formula & symmetry & case & functional & remark & result \\
\hline
hexagonal YZn$_3$P$_3$ & P6$_3$/mmc & - & vdW-DF-C09 & doubtful: it includes the strain energy of another functional's geometry & heat of formation -0.5 eV per atom \\
Cs2HgTe2 & I4/mmm & - & MACE-MPA-0 (machine-learned potential) & doubtful: it relaxed to a cell whose proportions differ from the given one's by over 8%; without LO-TO splitting & highest Γ-point phonon frequency 173 cm^-1 \\
hexagonal InAl$_3$Se$_4$ & P6$_3$mc & - & r2SCAN+D3(BJ) & - & theoretical energy gap 1.4 eV \\
vacancy-ordered double perovskite Rb$_2$SnCl$_6$ & Fm-3m & +2% uniaxial strain along [001], other dimensions held & r2SCAN+D3(BJ) & - & low-frequency dielectric constant 6 \\
tetragonal MgLaPd$_2$ & P4/mmm & - & DFT-PBEsol & - & lowest optical phonon frequency at Γ (imaginary shown as negative) 70.44 cm^-1 \\
tetragonal YGaGe$_2$ & P4/mmm & - & r2SCAN+rVV10 & - & theoretical energy gap 0.0 eV \\
NaHS & I4/m & +1.2% biaxial strain in the (001) plane & DFT-r2SCAN & without LO-TO splitting & highest Γ-point phonon frequency 2543 cm^-1 \\
monoclinic W$_2$MoS$_6$ & Cm & +2.4% biaxial strain in the (001) plane, other dimensions held & PET-OMat-S+D3(BJ) (machine-learned potential) & - & elastic strain energy 8.903 meV per atom; mean in-plane stress σ$_∥$ (positive = tensile) 3.151 GPa \\